Computed values

Q: What does optPBE-vdW give for Gd3GaC [Pm-3m]?
A: The frequency of the lowest Γ-point optical mode (negative values denote imaginary frequencies) is 50.53 1/cm.